First-principles data

In5AlN3As3 (P31m) was studied in PET-OMAD-S (machine-learned potential), where its ΔE_f equals 0.02 eV per atom.

Ba3SiS3O2 (Cmm2) was studied in PBEsol, where its ΔE_f equals -2.16 eV per atom.